Task: estimate the r²SCAN result for an O atom (bonded to 2 In and 2 Zn; 3.82 Å from the defect) at interstitial H (charge -1; as a hydroxyl; nearest metals Zn at 2.3 Å, Zn at 2.3 Å, In at 2.5 Å, Zn at 2.6 Å and Zn at 2.6 Å) in amorphous indium zinc oxide with an atomic In:Zn ratio of 1:5 (remark: not checked against measurements; a learned potential made the glass; it may ionize in a larger cell; metals trap two of the electrons, and in HSE06 such forms are almost never as stable as charge +1; includes a lasting rearrangement of the glass; without the cell's charged background, about 0.2 eV higher per unit of positive charge; with the core hole its sign may differ).
Answer: ΔE_B(O 1s, initial state) with respect to the pristine-film O average 0.16 eV and initial-state contribution to the O 1s binding energy shift, referenced to the same atom with no defect present 0.09 eV

Q: What does r²SCAN give for Ti_Al–H_i in wurtzite aluminium nitride [#186] (charge 0, Cs symmetry, local vibrational mode: the 2nd highest of 3)?
A: The fractional contribution of the defect's hydrogen atom to the kinetic energy of the mode is 0.96 and the polar angle θ of the displacement relative to c (defect H) is 89 degrees.

Q: What does r2SCAN with HSE06 band edges give for a Se_O center in quartz (silicon dioxide) [#154] (in the growth that favours it most, with chemical potentials relative to the elements of -0.77 eV for Se and -4.53 eV for O) (remark: not converged with the cell's size; an unsure finite-size correction; not checked against measurements)?
A: The defect formation energy at the valence band maximum (q = +2) is -0.90 eV.

Q: What does HSE06 on r2SCAN geometries give for an In atom (neighbours O at 2.14, 2.17, 2.18, 2.19, 2.24 and 2.32 Å; nearest metal Ga at 3.10 Å; 4.77 Å from the defect) at an O vacancy holding one H (charge 0; as H on metal; the missing O was bonded to 2 In and 1 Ga; nearest metals Ga at 1.6 Å, In at 2.2 Å, In at 2.7 Å, Ga at 3.1 Å and Ga at 3.4 Å) in amorphous indium gallium oxide with an atomic In:Ga ratio of 1:2 (remark: not checked against measurements; a learned potential made the glass; this method's Ga and In couplings were 30 to 70% too small in two measured radicals; the isotropic part lacks core polarization; this form is never the stable one in HSE06)?
A: The A_iso(¹¹⁵In) is 92.0 MHz, the principal hyperfine parameter A_ii of ¹¹⁵In (smallest in magnitude) is 89.0 MHz, the principal value of A(¹¹⁵In) with the second-largest magnitude is 89.0 MHz and the A_max(¹¹⁵In) (hyperfine principal value of largest magnitude) is 98.0 MHz.